Sc2NbZn [P4/mmm] (-3.6% (100) biaxial strain) was studied in hybrid DFT (HSE06), where its calculated band gap equals 0.0 eV.

Within GFN1-xTB (tight binding), W3MoSe8 [P-6m2] (+2.4% (0001) biaxial strain) (remark: doubtful: it relaxed to a cell whose proportions differ from the given one's by over 8%) is found to have a lowest optical-branch frequency at the BZ center (negative for an imaginary mode) of 13.25 cm⁻¹.

Within hybrid DFT (HSE06), Ti4N3 [Cmmm] (-1.5% strain applied along the [010] axis) is found to have a volume per atom of 10 Å³/atom.

Within DD-r²SCANH, Ag2SrI4 [C2/m] is found to have a calculated band gap of 4.5 eV.

Within DFT (LDA), Fe5SiAs [P4/mmm] is found to have a net magnetization of 1.1 Bohr magnetons per atom.

CaCdZn2S4 [Amm2] (+1.5% axial strain along [100] at fixed cross-section) was studied in DFT (r2SCAN) (remark: without LO-TO splitting), where its highest-frequency Γ mode without LO–TO splitting equals 315 cm⁻¹.

Rb2CaThO4 [P2/m] (+2.4% (010) biaxial strain) was studied in DFT (PBEsol) (remark: without LO-TO splitting), where its highest-frequency Γ mode without LO–TO splitting equals 507 cm⁻¹.

La7Zn [Fm-3m] was studied in LAK (remark: doubtful: it includes the strain energy of another functional's geometry), where its enthalpy of formation equals 0.1 eV per atom.

Y2ScInN4 [Pmmm] was studied in PET-MAD-S 1.6 (machine-learned potential), where its volume per atom equals 13 Å³/atom.

Within DD-RSH-CAM, MgCd4Te2Se3 [P1] is found to have a calculated minimum direct energy gap of 2.032 eV.

CdIn2GeSbAs3 [Cm] (-0.75% strain applied along the [010] axis) was studied in DFT (r2SCAN), where its lowest optical-branch frequency at the BZ center (negative for an imaginary mode) equals 45.31 cm⁻¹.

Within optB88-vdW, Ba8PdPtP2 [C2/m] is found to have an electronic DOS in a window of about ±0.4 eV centered on the Fermi energy of 0.747 states/eV per atom.

Within DFT (r2SCAN), Mg3Rh2Au [Cmmm] is found to have an electron-phonon coupling parameter of 0.106 and an electron mean free path λ (300 K) of 36.60 nm.

Within DFT (PBEsol), Ca4GaP [P4/mmm] is found to have a volume per atom of 29 Å³/atom.

Within r²SCAN+D3(BJ)-ATM, MgMoO4 [C2/c] is found to have a harmonic average of the effective mass of holes over crystal directions of 2.834 m0.

CaPdAg [Imma] was studied in DFT (r2SCAN), where its electronic DOS in a window of about ±0.2 eV centered on the Fermi energy equals 0.316 states/eV per atom, its ħω_p (directional average) equals 4.771 eV and its ρ_0λ averaged over transport directions equals 16.81 10⁻¹⁶ Ω m².